First-principles data

Formula; Symmetry; Functional; Minimum optical phonon frequency ω_min at the Γ point (imaginary modes negative) [1/cm]; Average κL at 300 K [W/(m K)]; in-plane (⊥ c) lattice thermal conductivity at 300 K [W/(m K)]; Mean κ_lat of the monoisotopic crystal at T = 300 K [W/(m K)]
Mg2S3Se2Zn3; R3m; PBEsol; 32.52; 8.328; 9.913; 8.657